First-principles data

Ni5GeGa (P4/mmm) by PET-OMat-S (machine-learned potential) => second-order elastic constant C44 96.53 GPa, Poisson's ratio (Voigt–Reuss–Hill average) 0.342, longitudinal acoustic velocity (polycrystalline average) 5.283 km s⁻¹, transverse sound velocity v_t of the polycrystalline aggregate 2.591 km s⁻¹, θ_D from elastic constants 374.5 K
CsK3H3Br (Pmmm) by DFT-r2SCAN => ⟨ε_∞⟩ 2.607, directionally averaged long-wavelength refractive index 1.615
Cs2RbKH4 (P4/mmm) by DFT (LDA) => formation enthalpy -0.27 eV atom⁻¹
BP (P-6m2), uniaxial strain ∥ [1-100]: -3%, transverse dimensions constant by DFT (LDA) => energy difference ΔE with respect to the unstrained lattice 19.19 meV per atom, uniaxial normal stress (compression negative) -13.50 GPa
epsilon-Hf3N2 by r2SCAN+SOC => formation enthalpy -1.61 eV atom⁻¹
Sc2ZnSnO6 (R3), uniaxial strain ∥ [0001]: +2%, transverse dimensions constant by rigid-ion Morse (force field) => energy difference ΔE with respect to the unstrained lattice 3.723 meV per atom, uniaxial normal stress (compression negative) 5.082 GPa
AuPS2 (Cm) by MACE-MPA-0+D3(BJ) (machine-learned potential) => cell volume per atom 21.9 Å3/atom
Rb3Ag3Sb2 (R-3m) by DFT-PBEsol (remark: doubtful: two programs disagree under PBEsol) => Poisson's ratio (Voigt–Reuss–Hill average) 0.303, longitudinal acoustic velocity (polycrystalline average) 2.461 km s⁻¹, transverse sound velocity v_t of the polycrystalline aggregate 1.307 km s⁻¹, θ_D from elastic constants 136.3 K
MgZnSeS (P1) by HISS => cell volume per atom 22.2 Å3/atom
Ta2Nb3TiC6 (P3m1) by v2-sregTM => near-Fermi-level density of states (DOS, window half-width ≈ 0.4 eV) 0.335 states/eV per atom
Zn2CdHgS3Se (Pm), -2.4% biaxial strain in the (001) plane by DFT-HSE06 => cell volume per atom 22.9 Å3/atom
Ba4HfGe3O12 (P4/mmm) by MACE-MPA-0 (machine-learned potential) => formation enthalpy -2.56 eV atom⁻¹
6H-SiC (P63mc), +2.4% biaxial strain in the (0001) plane, other dimensions held by PET-OMat-S (machine-learned potential) => energy difference ΔE with respect to the unstrained lattice 20.55 meV per atom, average in-plane stress (tensile positive) 12.34 GPa
Ga5PAsSb3 (R3m) by HSE12+SOC => cell volume per atom 25.8 Å3/atom
MgTi2O4 (Fd-3m) by DFT-r2SCAN (remark: without LO-TO splitting) => highest Γ-point phonon frequency 648 1/cm
ZrW2C (P6_3/mmc) by SCAN+rVV10 => near-Fermi-level density of states (DOS, window half-width ≈ 0.2 eV) 0.703 states/eV per atom